We ran r2SCAN+rVV10 on rev-vdW-DF2 geometries on an ordered monolayer of the thiol C12H23F3S (R-SH → RS* + ½ H2, R = 12,12,12-trifluorododecyl) on clean Cu(100) (molecular coverage 4.51 nm⁻², 2 per periodic cell) (remark: not checked against measurements) and found that its substrate work function before coating is 4.65 eV.
We ran optB88-vdW on rev-vdW-DF2 geometries on an ordered monolayer of the thiol C2H6S (R-SH → RS* + ½ H2, R = ethyl) on bare Mo(110) (3.58 molecules per nm², 1 per cell) (remark: not checked against measurements; noisy by about 0.05 eV) and found that its substrate work function before coating is 4.86 eV.